Computed values

cubic Y2O3 [Ia-3], Cu on Y's site, charge +1, spin 1/2, on the Y site with 6 O at a mean 2.28 Å, about C1 symmetry, nucleus: O with 1 Cu at 1.91 Å and 3 Y at 2.35 to 2.74 Å, 3.05 Å from the atom with the most spin / HSE06 / net p spin on the atom (in its PAW sphere): 0.027 electrons